DFT results

Compound & Space group & Case & Theory & Remark & Result \\
\hline
rutile stannic oxide & - & interstitial O (O_i), charge +1, spin 1/2, about C1 symmetry, nucleus: Sn with 6 O at 2.04 to 2.09 Å, 3.41 Å from the atom with the most spin & DD-PBE0 on HSE06 geometries & the isotropic part lacks core polarization & isotropic ¹¹⁹Sn hyperfine coupling a -5.11 MHz; axial ¹¹⁹Sn hyperfine coupling b (A∥ = a + 2b) -0.70 MHz \\
an antiparallel bilayer of HfS2 in AbC AcB stacking & - & sites lettered from the bottom, anions in capitals, doped by two symmetric gates, carriers at 300 K, atoms held fixed & r2SCAN+rVV10 & not checked against measurements & share of the carriers on layer 1 from the bottom with 3×10¹³ holes per cm² 0.53; share of the carriers on layer 2 from the bottom with 3×10¹³ holes per cm² 0.47; share of the carriers on layer 1 from the bottom with 1×10¹³ holes per cm² 0.56; share of the carriers on layer 2 from the bottom with 1×10¹³ holes per cm² 0.44; share of the carriers on layer 1 from the bottom with 0.3×10¹³ holes per cm² 0.61; share of the carriers on layer 2 from the bottom with 0.3×10¹³ holes per cm² 0.39 \\
H adsorbed on clean Al(111), coverage 4.8 nm⁻² & - & 0.83 nm² surface cell & r2SCAN+rVV10 & a rebuilt layer, which a real surface needn't reach; this method missed its lab check on level shifts & work function 4.36 eV; change in work function from the unmodified surface 0.18 eV \\
tetragonal P42/nmc Hf0.5Zr0.5O2 with Bi substituting 18.8% of the cation sites and charge-compensating vacancies on 4.69% of the O sites & - & fully relaxed, single Hf13Zr13Bi6O61 SQS & HSE06 on r2SCAN+rVV10 geometries & the same calculation in r2SCAN+rVV10 missed its lab check; the tetragonal cell is distorted, and is tetragonal only on average & energy relative to the polar Pca21 phase -21.1 meV per formula unit \\
beryllium & P63/mmc & 1/3[1-100](0001) slip & LDA on r2SCAN geometries & not checked against measurements & unstable stacking fault energy (relaxed only along the normal) 856 mJ/m²; fault energy after the whole slip (relaxed only along the normal) 494 mJ/m² \\
freestanding (001)-oriented HfO2 thin film 2 cation layers thick, cut from the ferroelectric orthorhombic Pca2_1 phase & - & P ∥ c, 2 H2O(ads) per face and 1 H⁺ transferred (+ face → − face) per 26 Å² cell & r2SCAN+rVV10 & not checked against measurements & mean bond length of O bound to 3 cations (at the polarization's negative face) 2.10 Å; mean Bader charge of O bound to 3 cations (at the polarization's negative face) -1.32 e; mean bond length of OH bound to 1 cation (at the polarization's negative face) 2.09 Å; mean Bader charge of OH bound to 1 cation (at the polarization's negative face) -0.70 e; mean bond length of OH bound to 2 cations (at the polarization's negative face) 2.16 Å; mean Bader charge of OH bound to 2 cations (at the polarization's negative face) -0.67 e \\
amorphous InGaZnO4 of low density (4.75 g/cm³) & - & O atom (bonded to 2 Ga and 1 Zn at 1.83 to 1.99 Å) (the lower in coupling of 2 such), defect-free, quenched sample 4 & r2SCAN & such values missed their lab check; a learned potential made the glass; the sign means little, as η is near 1 & quadrupole coupling C_Q of ¹⁷O 4.11 MHz; field-gradient asymmetry η 0.98 \\
gas-phase dissociative ionization e⁻ + ZnMe2(OMe2) → ZnMe2⁺ + Me2O + 2 e⁻ & - & - & r2SCAN-D4//ωB97X-D3(BJ) & not checked against measurements & thermochemical threshold energy at 0 K 9.00 eV \\
beta-MgPd3 & Pm-3m & - & LAK & not checked against measurements & Fermi surface area summed over both spins 35.4 Å⁻²; mean Fermi velocity 6.60 ×10⁵ m/s; density of states at the Fermi level 0.830 states/(eV atom) \\
HfO2 on In-terminated InAs(001) & - & In atom (bonded to 3 O at 2.18 to 2.21 Å and 2 As at 2.69 to 2.76 Å; 0.3 Å into the InAs from the interface) in a stack & r2SCAN ΔSCF on HSE06 geometries & atoms' shifts narrowly missed their lab check; one small model of the interface & core-level In 3d binding-energy shift (relative to the mean line inside the InAs) 0.05 eV \\
diamond cubic elemental silicon & Fd-3m & interstitial Nb atom (Nb_i), charge +2, spin 3/2, about Td symmetry, nucleus: Si with 4 Si at 2.35 to 2.44 Å and 1 Nb at 2.79 Å, 2.79 Å from the atom with the most spin, mean of 6 alike & HSE06 & sensitive to the k-mesh; the isotropic part lacks core polarization & principal ²⁹Si hyperfine value (smallest in size) 2.73 MHz; principal ²⁹Si hyperfine value (middle in size) 3.44 MHz; principal ²⁹Si hyperfine value (largest in size) -11.2 MHz \\
a-InGaZnO (In:Ga:Zn = 3:1:1) & - & O atom (neighbours In at 2.12 Å (which has 6 O), In at 2.14 Å (6 O), In at 2.18 Å (5 O), In at 2.28 Å (4 O); 3.66 Å from the defect) at an O vacancy (charge 0; the missing O was bonded to 3 In; nearest metals In at 1.7 Å, In at 2.0 Å, In at 2.6 Å, Zn at 3.3 Å and In at 3.6 Å) & r2SCAN & not checked against measurements; a learned potential made the glass; with the core hole its sign may differ & initial-state O 1s binding-energy shift (relative to its element's mean in the defect-free film) -0.25 eV; initial-state O 1s binding-energy shift (relative to the same atom without the defect) -0.25 eV \\
Mn5Si3-type Zr5Si3 & P63/mcm & r2SCAN structure & r2SCAN + Boltzmann transport with a constant relaxation time & this method missed its lab check on Hall coefficients for a constant mean free path; a component's sign depends on the scattering that is assumed & ordinary weak-field Hall coefficient at 295 K (negative if electron-like) (field along a) 0.322 ×10⁻¹⁰ m³/C; ordinary weak-field Hall coefficient at 295 K (negative if electron-like) (field along c) 11.0 ×10⁻¹⁰ m³/C; ordinary weak-field Hall coefficient at 295 K (negative if electron-like) (averaged over directions) 3.88 ×10⁻¹⁰ m³/C \\
gaseous Rh(cod)Cp & - & 10 Pa in 100 Pa of N2, cod: 1,5-cyclooctadiene & unimolecular rate theory on ωB97M-V//PBE0-D3(BJ) & this method missed its lab check on main-group rates; faster routes may be missing; the fastest channel needs a change of spin, so may be far slower; unsure, as CCSD(T) disagrees & log10 of an upper bound on the total one-step unimolecular decomposition rate in s⁻¹ (100 °C) -26.1; log10 of an upper bound on the total one-step unimolecular decomposition rate in s⁻¹ (200 °C) -16.3; log10 of an upper bound on the total one-step unimolecular decomposition rate in s⁻¹ (300 °C) -9.9; log10 of an upper bound on the total one-step unimolecular decomposition rate in s⁻¹ (400 °C) -5.5; temperature at which an upper bound on the total one-step unimolecular decomposition rate reaches 0.01 s⁻¹ 505 °C \\
vacancy-compensated Mg-doped Pca2₁ HfO2, Mg on 3.12% of cation sites and vacancies on 1.56% of O sites & - & (001) film, +1% biaxial strain, Hf31MgO63 SQS cell, single domain, axis 1 = long axis, axis 3 ∥ P (fluorite reference) & PBEsol & not checked against measurements & piezoelectric constant d33,f of a clamped film (along its normal) -4.15 pm/V \\
amorphous Si3N4 with 4.3 NH2 and 4.3 NH per nm² & - & Mo(CO)6 adsorbed on a full inhibitor layer of hexafluoroacetylacetone (enol) (bound by Hhfac + NH2* → C5HO2F6* + NH3; 1.7 per nm²), 1.16 nm² cell, gas at 10 Pa & transition-state theory on rev-vdW-DF2//r2SCAN+rVV10 & not checked against measurements; one patch of a glass that a learned potential made; the slab has a lower form; with estimated vibrations & log10 of the equilibrium fractional coverage by the intact molecule, ignoring reactions (250 °C) -9.9 \\